DFT results

crystal  symmetry  functional  cohesive energy with spin-orbit coupling [eV/atom]
Na3Ca2OsO6  C2/m  r²SCAN  4.84
HfF₄·3H₂O  No. 14  r²SCAN+rVV10  4.49